Computed values

compound & space group & method & volume [Å³ per atom] \\
\hline
LaPd$_2$Y & P4/mmm & optPBE-vdW & 23.5 \\